Calculated properties

Task: estimate the MACE-MPA-0 (machine-learned potential) result for Y2TiAg6 (#191).
Answer: single-crystal elastic constant C44 24.28 GPa, polycrystalline Poisson's ratio ν (Hill average) 0.329, vL (polycrystal) 3.805 km s⁻¹, transverse elastic wave velocity in the polycrystal 1.921 km s⁻¹ and Debye temperature from elastic wave velocities 232.4 K